Simulation summary

Crystal; System; Theory; Remark; Result
[Cu(Me-amd)]2/Si₂H₆ thermal ALD of Cu on Cu(111); doses: 10 Pa for 2 s then 100 Pa for 10 s, with 5 s purges, Me-amd: N,N'-dimethylacetamidinate; a mean-field microkinetic model on optB88-vdW//rev-vdW-DF2 (worse than guessing on published processes); "this model missed its lab check; the precursor already loosens a ligand as it lands; the model has no sink for the precursor's carbon, so any that stays limits growth; unlimited, CVD-like growth from an endless supply of gas, with solid Si favoured; not yet steady"; net areal density of Cu atoms added per cycle at 200 °C 30 atoms/nm²
one adsorbed Ge atom on an Rh(110) substrate; -; transition-state theory on PBEsol; the same calculation in r2SCAN+rVV10 missed its lab check on barriers; "single-path hopping rate in the most favorable direction at 25 °C 1.4e+06 s⁻¹; single-path hopping rate in the most favorable direction at 100 °C 2.4e+07 s⁻¹; single-path hopping rate in the most favorable direction at 250 °C 6e+08 s⁻¹; single-path hopping rate in the most favorable direction at 400 °C 3.6e+09 s⁻¹"